| compound | case | method | remark | result |
|---|---|---|---|---|
| NiSi(010) slab with one Sn atom substituted at the Ni site 3.3 Å below its Ni/Si-terminated surface | indexed with b < a < c | r²SCAN+rVV10 on rescaled rev-vdW-DF2 geometries | the same calculation in rev-vdW-DF2 missed its lab check on pure metals; metastable, as a structure with a displaced host atom lies over 1 eV lower | substitution energy (Sn taken from solid α-Sn, Ni returned to ferromagnetic solid Ni) 4.03 eV; energy of the impurity at this site relative to the same kind of site 5.0 Å deep (negative means more stable here) -0.18 eV |
| RuAl(110) slab with one N atom substituted at the Al site 2.1 Å below its Al/Ru-terminated surface | N displaced from the lattice site after relaxation | rev-vdW-DF2 | this method missed its lab check on pure metals; metastable, as a structure with a displaced host atom lies over 1 eV lower | substitution energy of N for Al (N referenced to gas-phase NH3 minus 3/2 H2, Al to solid Al) 4.27 eV; energy of the impurity at this site relative to the same kind of site 4.2 Å deep (negative means more stable here) -0.15 eV |
| substitutional silicon on an ruthenium site in a-Ru70Ta30 | arithmetic mean over sites | PBEsol on r²SCAN geometries | not checked against measurements; a learned potential made the glass | substitution energy with bulk Si and bulk Ru as reference states -1.37 eV |
| Ta in place of one Rh atom in the top plane of the Rh(100) surface | - | rev-vdW-DF2 | this method missed its lab check on pure metals | E_f(Ta_Rh) with respect to solid Ta and Rh -1.44 eV; energy of the impurity at this site relative to the same kind of site 3.7 Å deep (negative means more stable here) 0.43 eV |
| one Br atom replacing one Al atom 5.4 Å under the Al-terminated (110) face of Al3Ti | - | rev-vdW-DF2 | this method missed its lab check on pure metals | substitution energy of Br for Al (Br referenced to gas-phase HBr minus ½ H2, Al to solid Al) 1.80 eV |
| NiAl(110) slab with one Sc atom substituted at the Al site 4.2 Å below its Al/Ni-terminated surface | - | r²SCAN+rVV10 on rescaled rev-vdW-DF2 geometries | the same calculation in rev-vdW-DF2 missed its lab check on pure metals | E_f(Sc_Al) with respect to solid Sc and Al 0.72 eV |
| P substituting for one Si atom at a depth of 3.1 Å in Si-terminated C54 TiSi2(111) | a < b < c setting | rev-vdW-DF2 | this method missed its lab check on pure metals; the clean surface is partly reconstructed | substitution energy of P for Si (P referenced to gas-phase PH3 minus 3/2 H2, Si to solid Si) -0.62 eV; energy of the impurity at this site relative to the same kind of site 4.4 Å deep (negative means more stable here) 0.03 eV |
| one Sb atom replacing one Si atom 3.1 Å under the Si-terminated (011) face of PtSi | indexed with b < a < c | BEEF-vdW on rescaled rev-vdW-DF2 geometries | the same calculation in rev-vdW-DF2 missed its lab check on pure metals | substitution energy of Sb for Si (Sb referenced to gas-phase SbH3 minus 3/2 H2, Si to solid Si) 0.15 eV; energy of the impurity at this site relative to the same kind of site 5.1 Å deep (negative means more stable here) 0.01 eV |
| H in place of one Ir atom 4.4 Å below the Ir(111) surface | H sits at the side of the vacancy, whose formation is included | r²SCAN+rVV10 on rescaled rev-vdW-DF2 geometries | the same calculation in rev-vdW-DF2 missed its lab check on pure metals | substitution energy (H taken from gaseous ½ H2, Ir returned to solid Ir) 2.07 eV |
| Br in place of one Ru atom 4.6 Å below the Ru(10-10) surface | - | BEEF-vdW on rescaled rev-vdW-DF2 geometries | the same calculation in rev-vdW-DF2 missed its lab check on pure metals | substitution energy of Br for Ru (Br referenced to gas-phase HBr minus ½ H2, Ru to solid Ru) 4.44 eV |
| IrAl(110) slab with one S atom substituted at the Al site 2.2 Å below its Al/Ir-terminated surface | - | RPBE on rescaled rev-vdW-DF2 geometries | the same calculation in rev-vdW-DF2 missed its lab check on pure metals | S-for-Al substitutional energy with μ(S) = E(H2S, gas) − E(H2, gas) and μ(Al) = E(solid Al) per atom 3.89 eV; energy of the impurity at this site relative to the same kind of site 4.4 Å deep (negative means more stable here) -0.76 eV |
| O in place of one Co atom 3.0 Å below the Co/Si-terminated CoSi(100) surface | O relaxes off the site | r²SCAN+rVV10 on rescaled rev-vdW-DF2 geometries | the same calculation in rev-vdW-DF2 missed its lab check on pure metals; the slab may have a lower magnetic state; the clean slab may be magnetic; run without spin, though it may be magnetic | substitution energy with O referenced to gas-phase H2O minus H2 and Co to ferromagnetic bulk Co 2.55 eV |
| Ga in place of one Si atom 0.5 Å below the Si-terminated tetragonal WSi2(112) surface | - | RPBE on rescaled rev-vdW-DF2 geometries | the same calculation in rev-vdW-DF2 missed its lab check on pure metals | substitution energy of Ga for Si (Ga referenced to gas-phase GaH3 minus 3/2 H2, Si to solid Si) -1.09 eV; energy of the impurity at this site relative to the same kind of site 4.4 Å deep (negative means more stable here) -0.66 eV |
| single Ni-for-Mo substitution 0.6 Å under the terminating Si plane of Mo3Si(110) | - | rev-vdW-DF2 | this method missed its lab check on pure metals | E_sub (Ni replacing Mo, vs. solid Mo and FM solid Ni) 0.42 eV; energy of the impurity at this site relative to the same kind of site 4.1 Å deep (negative means more stable here) -0.70 eV |
| substitutional Ga on the Si site 0.6 Å below the Ni-terminated δ-Ni2Si(100) surface | indexed with b < a < c | r²SCAN+rVV10 on rescaled rev-vdW-DF2 geometries | the same calculation in rev-vdW-DF2 missed its lab check on pure metals; the clean slab may be magnetic | substitution energy of Ga for Si (Ga referenced to gas-phase GaH3 minus 3/2 H2, Si to solid Si) -0.98 eV |
| substitutional Mg impurity at a lattice site 4.6 Å beneath the (100) surface of W | - | rev-vdW-DF2 | this method missed its lab check on pure metals | E_f(Mg_W) with respect to solid Mg and W 1.65 eV |
| Zn in place of one Si atom 4.5 Å below the Si-terminated hexagonal MoSi2(10-11) surface | - | BEEF-vdW on rescaled rev-vdW-DF2 geometries | the same calculation in rev-vdW-DF2 missed its lab check on pure metals | E_f(Zn_Si) with respect to solid Zn and Si 0.99 eV |
| As in place of one Si atom in the top plane of the Si/Ti-terminated Ti5Si3(0001) surface | - | BEEF-vdW on rescaled rev-vdW-DF2 geometries | the same calculation in rev-vdW-DF2 missed its lab check on pure metals | substitution energy of As for Si (As referenced to gas-phase AsH3 minus 3/2 H2, Si to solid Si) -1.92 eV; energy of the impurity at this site relative to the same kind of site 5.1 Å deep (negative means more stable here) -0.91 eV |
| substitutional tungsten on an zirconium site in a-Ru50Zr50 | arithmetic mean over sites | r²SCAN | not checked against measurements; a learned potential made the glass; only 1 site gave a value | substitution energy with bulk W and bulk Zr as reference states 1.73 eV |
| substitutional Ni impurity at a lattice site 3.9 Å beneath the (100) surface of Pd | - | RPBE on rescaled rev-vdW-DF2 geometries | the same calculation in rev-vdW-DF2 missed its lab check on pure metals; magnetic, but relaxed without spin | E_sub (Ni replacing Pd, vs. solid Pd and FM solid Ni) 0.12 eV |
| substitutional Ta at the Al site 5.5 Å below the Al-terminated γ-TiAl(110) surface | indices given with respect to the four-atom unit cell | rev-vdW-DF2 | this method missed its lab check on pure metals | E_f(Ta_Al) with respect to solid Ta and Al 1.04 eV |
| Cu-substituted RhAl(110) (one Al replaced in the terminating Al/Rh plane) | - | RPBE on rescaled rev-vdW-DF2 geometries | the same calculation in rev-vdW-DF2 missed its lab check on pure metals | E_f(Cu_Al) with respect to solid Cu and Al 1.72 eV; energy of the impurity at this site relative to the same kind of site 4.3 Å deep (negative means more stable here) -0.05 eV |
| substitutional Hf at a lattice site 2.3 Å below the stepped Mo(321) surface | - | RPBE on rescaled rev-vdW-DF2 geometries | the same calculation in rev-vdW-DF2 missed its lab check on pure metals | E_f(Hf_Mo) with respect to solid Hf and Mo -0.35 eV; energy of the impurity at this site relative to the same kind of site 4.0 Å deep (negative means more stable here) 0.02 eV |
| F in place of one Ni atom in the top plane of the ferromagnetic Ni(111) surface | F displaced from the lattice site after relaxation | r²SCAN+rVV10 on rescaled rev-vdW-DF2 geometries | the same calculation in rev-vdW-DF2 missed its lab check on pure metals | E_sub (F from HF(g) − ½ H2(g), Ni to FM bulk Ni) 0.36 eV; energy of the impurity at this site relative to the same kind of site 4.0 Å deep (negative means more stable here) -2.69 eV |